First-principles data

r²SCAN gives a Ga atom (bonded to 4 O; 3.84 Å from the defect) (the higher in coupling of 2 such) at an O vacancy with one H 2.5 Å away (charge -1; as H on metal; the missing O was bonded to 2 Ga and 2 Zn; the metals nearest to the vacant site are Zn at 1.6 Å, Ga at 2.1 Å, Ga at 2.2 Å, Zn at 2.4 Å and Ga at 3.6 Å) in amorphous Ga-Zn oxide (Ga:Zn = 2:1) (remark: such values missed their lab check; a learned potential made the glass; metals trap two of the electrons; the sign means little, as η is near 1) a nuclear quadrupole coupling constant C_Q of ⁷¹Ga of 17.7 MHz and an electric field gradient asymmetry parameter of 1.